Simulation summary

According to rev-vdW-DF2//r2SCAN+rVV10, the reaction Co* + BF3(g) → [1 B in Co's place, with 1 F adsorbed]* + CoF2(g) at a top Co atom (originally bonded to 5 O) on adsorbate-free CoO(100) (1.42 nm² supercell) (remark: not checked against measurements; its electronic state is in doubt) has a conversion energy ΔE_conv of 1.24 eV.